Computed values

Crystal & Space group & Case & Method & Work function Φ [eV] \\
\hline
Zr2Zn & I4/mmm & (102) surface & r2SCAN meta-GGA & 3.7 \\
NiZr3Ge3 & #12 & (001) surface, ISPIN = 1 & r2SCAN meta-GGA & 3.9 \\
InIr2B2 & #139 & (101) surface & r2SCAN meta-GGA & 4.7 \\
Ti2CaN3 & #164 & (01-12) surface & r2SCAN meta-GGA & 2.4 \\